Calculated properties

CoIr4 [I4/m], (110) surface plane, 12.6 Å thick film by PBEsol → mean NN distance 2.571 Å, film thickness t from the outermost nuclear positions 11.38 Å, shortest interatomic distance 2.501 Å
Au4In2SnSb [I4/mmm], (100) surface, 14.0 Å film by r2SCAN → workfunction 4.32 eV
ordered W0.1Mo0.9 [P4/mmm], (110) surface plane, 4.4 Å thick film by PBEsol (remark: doubtful) → electronic density of states near the Fermi level (within about 0.2 eV) 0.869 states/eV per atom
CdZn3Si2O8 [Imm2], Sn substituting for Si, 1 in 4 by TM (remark: doubtful: it includes the strain energy of another functional's geometry) → substitution energy E_sub 2.88 eV
Ru2MgGe2 [I4/mmm] by HSE06 → theoretical Eg 0.00 eV
SnInCu [R-3m], neutral Cu monovacancy (V_{Cu}), 24-atom simulation cell, with respect to the elemental phases by r2SCAN → formation enthalpy 0.31 eV
ZnNiPtTi [I-4m2], neutral Pt monovacancy (V_{Pt}), 32-site supercell by AM05 (remark: doubtful: the average over energy may be far from the value at the Fermi level itself, and can even change the other way) → electronic density of states near the Fermi level (within about 0.4 eV) 0.607 states/eV per atom
cubic ZrMgF6, Bi on the Zr site (Bi_{Zr}), 1 in every 4 substituted by r²SCAN+rVV10 → substitution energy E_sub 9.32 eV